When HfTe$_3$(001) deposited on Pt$_6$Si$_5$(001) is calculated with r2SCAN+rVV10, the work of separation per unit area is 1.05 J/m², the minimum distance across the interface d$_{min}$ is 2.68 Å and the work function difference (HfTe$_3$ minus Pt$_6$Si$_5$) is -0.25 eV.